Calculations on Li₂MnOS (I2₁2₁2₁, orthorhombic) with DFT (r2SCAN) yield a formation energy of -1.5 eV/atom.